| compound | system | functional | remark | result |
|---|---|---|---|---|
| hydroxylated (0001) slab of hexagonal La2O3 (OH coverage: 10.0 nm⁻²) | surface O atom (bonded to H and 2 La; accepting an H bond from O; 0.2 Å above the adsorbate-free surface's top heavy atom) beside the adsorbed product of the step O-Ta(NMe2)4* + H2O → O-Ta(NMe2)3(OH)* + HNMe2 (earlier: Ta(NMe2)5 binds at O-H and loses NMe2 as HNMe2), coverage 0.83 per nm² | r2SCAN ΔSCF on r2SCAN+rVV10 geometries | its lab check passed, but had no case like this; one of several forms of this termination; the surface is metastable, as it has a lower form; the substrate's O line converged slowly; the product may have lower forms; a little less sure, as it converged slowly | XPS chemical shift of O 1s from the substrate component 2.36 eV; final-state component of the O 1s CLS (referenced to the substrate line) 1.36 eV |
| Ru(10-10) surface carrying 2.2 adsorbed nitrogen atoms per nm², with no termination before adsorption | reaction 1/2 N2(g) → N(surface), 0.92 nm² cell | rev-vdW-DF2//r2SCAN+rVV10 | r2SCAN+rVV10 missed its lab check; r2SCAN+rVV10's magnetism here may be an artefact | coverage-averaged reaction energy, 0 → this coverage -0.77 eV; mean energy of reaction for raising the coverage from 1.1 per nm² to this value -0.79 eV |